DFT results

[DFT-PBEsol] (11-20)-oriented Y3Si2I surface (space group P-3m1, no. 164), 6.2 Å film: specific surface energy = 1.3 J/m²
[DFT-r2SCAN] IrRh2Sn (space group I4/mmm), (100) surface, 5.9 Å film (remark: doubtful: it includes the strain energy of another functional's geometry): specific surface energy = 1.8 J/m²
[PBE+D3] (11-20)-oriented magnesium germanium nitride surface (space group P3m1, no. 156), 4.9 Å film (remark: doubtful: it includes the strain energy of another functional's geometry): specific surface energy = 1.6 J/m²
[DFT-PBE] lead cadmium telluride (PbCdTe2) (space group R-3m, no. 166), (10-10) facet, 5.2 Å film: specific surface energy = 0.2 J/m²
[revPBE+D3(BJ)] Al5P2As3 (space group Cm), (010) surface, 4.0 Å film (remark: doubtful: it includes the strain energy of another functional's geometry): specific surface energy = 1.0 J/m²
[WC] (110)-oriented 3C-gallium(III) phosphide surface, 9.7 Å film: specific surface energy = 0.9 J/m²; vs experiment: surface energy 1.9 J/m² (zinc-blende, (110) face)
[EAM (force field)] (101)-oriented L10 PdPt surface (space group P4/mmm, no. 123), 11.2 Å film: specific surface energy = 1.9 J/m²
[DFT-r2SCAN] (0001)-oriented α-boron surface, 8.3 Å film: specific surface energy = 3.8 J/m²
[DFT-PBEsol] (010)-oriented BiSb3SeTe5 surface (space group Cm, no. 8), 6.4 Å film: specific surface energy = 0.4 J/m²
[PET-OMAD-S (machine-learned potential)] (010)-oriented ordered Ga0.5Al0.5P surface (space group Pmc21, no. 26), 13.3 Å film: specific surface energy = 0.9 J/m²
[vdW-DF] scandium aluminum nitride (Sc2AlN3) (space group P-3m1, no. 164), (10-10) facet, 10.7 Å film (remark: doubtful: it includes the strain energy of another functional's geometry): specific surface energy = 3.2 J/m²
[DFT-PBEsol] MoAs2 (space group I4/mmm), (100) surface, 6.7 Å film: specific surface energy = 0.9 J/m²
[DFT-PBEsol] ZrTa2C3 (space group I4/mmm), (001) surface, 13.5 Å film: specific surface energy = 1.9 J/m²
[DFT-PBEsol] MgBi (space group P-6m2), (11-20) surface, 7.3 Å film: specific surface energy = 0.4 J/m²
[PET-MAD-S 1.6 (machine-learned potential)] hafnium zirconium titanium nitride (HfZrTiN3) (space group Imm2, no. 44), (010) facet, 4.4 Å film: specific surface energy = 1.5 J/m²
[MEAM (force field)] (100)-oriented intermetallic CoFe surface (space group Cmmm, no. 65), 4.2 Å film: specific surface energy = 2.5 J/m²